Calculated properties

rVV10 gives SnGeTe₂ (Pmn2₁) (-2.25% biaxial strain in the (010) plane, other dimensions held) (remark: doubtful) a N(E) within ~0.2 eV of E_F of 0.061 states/eV per atom.
GGA-PBEsol predicts that Ca₂NbSnO₆ (Pmm2) has a N(E) within ~0.2 eV of E_F of 0.239 states/eV per atom.